DFT results

fcc copper, neutral H interstitial (H$_\text{i}$), 27 atoms/cell by LDA (VWN) => mean density of states in a window of roughly ±0.4 eV centred on E$_F$ 0.283 states/eV per atom
cubic titanium dihydride, substitutional Hf impurity at the Ti site (Hf$_\text{Ti}$), 1/16 substitution by revTPSS => mean density of states in a window of roughly ±0.4 eV centred on E$_F$ 0.461 states/eV per atom
TaSiC$_2$ in P3m1 by LDA => mean density of states in a window of roughly ±0.4 eV centred on E$_F$ 0.234 states/eV per atom
Au-Cu-Sn compound AuCuSn$_2$ in P$\bar{6}$m2, substitutional Bi impurity at the Sn site (Bi$_\text{Sn}$) (next to 6 Au), 1/16 substitution by r²SCAN => mean density of states in a window of roughly ±0.4 eV centred on E$_F$ 0.319 states/eV per atom
Ga$_3$N$_2$P in P3m1 by GGA-PBEsol => mean density of states in a window of roughly ±0.4 eV centred on E$_F$ 0.068 states/eV per atom
TiPtS$_3$Te, two-dimensional crystal by GGA-PBE (remark: doubtful) => mean density of states in a window of roughly ±0.4 eV centred on E$_F$ 0.259 states/eV per atom
TaVO$_4$ (tantalum vanadium oxide) in Cmmm by GGA-PBEsol => mean density of states in a window of roughly ±0.4 eV centred on E$_F$ 0.502 states/eV per atom, spin polarization near E$_F$ 87.30 %, maximum local spin moment 1.361 μ_B
TaMo3S8 in P-6m2, P substituting for S (site 4 of 4), 1 in 24 by PBE+D3(BJ) => mean density of states in a window of roughly ±0.4 eV centred on E$_F$ 0.251 states/eV per atom
La$_3$Pd$_3$As$_4$ (lanthanum palladium arsenide) in I$\bar{4}$3d by LDA => mean density of states in a window of roughly ±0.4 eV centred on E$_F$ 0.803 states/eV per atom
CuIr3 in Pm-3m by r²SCAN => mean density of states in a window of roughly ±0.4 eV centred on E$_F$ 1.281 states/eV per atom
yttrium nickel borocarbide in I4/mmm, neutral interstitial B (B$_\text{i}$), 30 atoms/cell by r²SCAN => mean density of states in a window of roughly ±0.4 eV centred on E$_F$ 0.384 states/eV per atom
TiWC$_2$ (titanium tungsten carbide) in R$\bar{3}$m by r²SCAN => mean density of states in a window of roughly ±0.4 eV centred on E$_F$ 0.316 states/eV per atom
WMoGe$_2$Si$_2$ in Amm2, neutral vacancy on the Ge sublattice (V$_\text{Ge}$) (next to 2 Ge, 2 Mo, 3 Si and 3 W), 36 atoms/cell by GGA-PBE => mean density of states in a window of roughly ±0.4 eV centred on E$_F$ 0.327 states/eV per atom
HfZr$_2$AlC$_4$ (hafnium zirconium aluminum carbide) in Pmmm, neutral vacancy on the C sublattice (V$_\text{C}$) (next to 2 Al, 2 Hf and 2 Zr), 32 atoms/cell by r²SCAN => mean density of states in a window of roughly ±0.4 eV centred on E$_F$ 0.209 states/eV per atom
TaNb5N6 in P-6m2, Ti substituting for Nb (site 2 of 3), 6.67% Ti by r²SCAN => mean density of states in a window of roughly ±0.4 eV centred on E$_F$ 0.203 states/eV per atom
Ni-Ag compound NiAg$_2$ in Fmmm by r²SCAN+rVV10 (remark: doubtful) => mean density of states in a window of roughly ±0.4 eV centred on E$_F$ 0.720 states/eV per atom
Co-Cu-Al compound CoCuAl$_2$ in P4/mmm, substitutional Zn impurity at the Al site (Zn$_\text{Al}$), 1/16 substitution by GGA-PBEsol (remark: doubtful: the cells may be in different spin or electronic states, so their differences needn't come from the stated change) => mean density of states in a window of roughly ±0.4 eV centred on E$_F$ 0.417 states/eV per atom, spin polarization near E$_F$ 1.65 %, total magnetic moment per cell 2.777 μ_B, maximum local spin moment 0.378 μ_B
Ti$_3$Nb$_2$CN$_4$ in Cm by r²SCAN => mean density of states in a window of roughly ±0.4 eV centred on E$_F$ 0.383 states/eV per atom
Sn$_2$Si$_4$C$_5$Ge in Pm, neutral Li interstitial (Li$_\text{i}$), 24 atoms/cell by LDA => mean density of states in a window of roughly ±0.4 eV centred on E$_F$ 0.113 states/eV per atom
Ti$_2$CuZnSi$_4$ (titanium copper zinc silicide) in P$\bar{4}$m2, substitutional Ta impurity at the Ti site (Ta$_\text{Ti}$), 12.5% Ta doping by GGA-PBEsol => mean density of states in a window of roughly ±0.4 eV centred on E$_F$ 0.229 states/eV per atom
TiSnS$_2$Te$_2$ in P3m1, neutral vacancy on the Te sublattice (V$_\text{Te}$) (next to 3 Sn), 24 atoms/cell by r²SCAN+D3(BJ) (remark: doubtful) => mean density of states in a window of roughly ±0.4 eV centred on E$_F$ 0.406 states/eV per atom
In$_3$AlSb$_3$As in Pmmm by SCAN => mean density of states in a window of roughly ±0.4 eV centred on E$_F$ 0.481 states/eV per atom
TiMoS2Se2 in P3m1 by LDA => mean density of states in a window of roughly ±0.4 eV centred on E$_F$ 0.288 states/eV per atom
full-Heusler Co$_2$FeSi by revPBE (remark: doubtful) => mean density of states in a window of roughly ±0.4 eV centred on E$_F$ 0.783 states/eV per atom, spin polarization near E$_F$ -48.71 %
Hf$_4$CN$_2$ in Cmme by GGA-PBEsol => mean density of states in a window of roughly ±0.4 eV centred on E$_F$ 0.466 states/eV per atom
TaNbW2S8 in Pmm2 by rev-vdW-DF2 (remark: doubtful) => mean density of states in a window of roughly ±0.4 eV centred on E$_F$ 0.337 states/eV per atom
Nb$_2$S$_3$Se in P$\bar{6}$m2, neutral vacancy on the S sublattice (V$_\text{S}$) (site 2 of 3), 36 atoms/cell by optB88-vdW (remark: doubtful) => mean density of states in a window of roughly ±0.4 eV centred on E$_F$ 0.657 states/eV per atom
Hf$_3$Zr$_3$C$_2$N$_2$ in P1 by vdW-DF2 => mean density of states in a window of roughly ±0.4 eV centred on E$_F$ 0.499 states/eV per atom
Sn$_2$Si$_3$ (tin silicide) in R3m, substitutional P impurity at the Si site (P$_\text{Si}$) (site 4 of 6), 16.7% P doping by r²SCAN => mean density of states in a window of roughly ±0.4 eV centred on E$_F$ 0.287 states/eV per atom
ZrTiAs$_2$ (zirconium titanium arsenide) in P$\bar{6}$m2 by GGA-PBEsol => mean density of states in a window of roughly ±0.4 eV centred on E$_F$ 0.419 states/eV per atom
CuZnAl4 in I422, Li substituting for Cu, 1 in 4 by RPBE => mean density of states in a window of roughly ±0.4 eV centred on E$_F$ 0.276 states/eV per atom
NbWSSe$_3$ in P3m1, neutral Nb antisite on the W site (Nb$_\text{W}$), 24 atoms/cell by vdW-DF2 (remark: doubtful) => mean density of states in a window of roughly ±0.4 eV centred on E$_F$ 0.546 states/eV per atom